{"compound": "PdAgRbF₅", "space_group": "Imma, #74", "method": "r2SCAN", "magnetisation [T]": 0.086, "spin polarisation at Fermi level [%]": -99}